According to MEAM (force field), the (11-20) surface of Ni3Cu in R-3m (7.4 Å film) has a γ<sub>surf</sub> of 1.83 J/m^2.